DFT results

Crystal; Space group; System; Functional; Remark; Result
SnHfGe2O8; Cmmm, #65; (010) facet, 9.9 Å film; HSE06; -; electron affinity 4.9 eV
PrZn3P3; P63/mmc; Au substituting for Zn (3-fold site), 1 in 18; r2SCAN; doubtful: the cells may be in different spin or electronic states, so their differences needn't come from the stated change; "density of states within about 0.4 eV of the Fermi level 0.506 states/eV per atom; spin polarisation near the Fermi level 80.06 %; net spin moment of the cell 12.2 μB; largest spin moment on one atom 2.076 μB"
Mo4V5; I4/mmm, #139; neutral Mo_{V} defect (next to 4 Mo and 4 V), 27-atom cell, Mo-rich; r²SCAN+SOC; doubtful: it includes the strain energy of another functional's geometry; formation energy -0.4 eV
Sr2LaSbO6; P21/c; neutral Sr vacancy, 40-atom cell, from the pure elements; SevenNet-0 (machine-learned potential); -; formation energy 7.0 eV
ordered Sr0.5Ca0.5Ga; Amm2, #38; (110) facet, 9.1 Å film; HSE12; doubtful: it includes the strain energy of another functional's geometry; surface energy 0.7 J/m2
In4Ga; P-1; -; PBEsol; -; "lattice constant a 5.881 Å; lattice constant b 5.915 Å; lattice constant c 8.047 Å; density 7.281 g/cm³; mean distance to the nearest neighbour 3.046 Å; mean distance from Ga to its 12 nearest neighbours 3.249 Å"
Ta4Pt5Zn; P4/mmm; (101) surface, 11.1 Å film; HSE06; -; density of states within about 0.2 eV of the Fermi level 0.454 states/eV per atom
CuRh2Zr; P4/mmm, #123; neutral V_{Rh} defect, 32-atom cell; r2SCAN; -; "mean outward shift of the defect site's first shell of neighbours -0.016 Å; largest shift of a host atom 0.069 Å"